Calculated properties

## 4H-SiC, vacancy-B pair (V_{C}–B_{C}), 4H polytype, charge 0, spin 1/2, on the quasi-cubic site of C and the quasi-cubic site of C, about C1 symmetry, nucleus: C with 4 Si at 1.87 to 1.88 Å, 4.87 Å from the atom with the most spin
r2SCAN on HSE06 geometries results
spin-up minus spin-down electron count in the atom's Voronoi cell: 0.037 electrons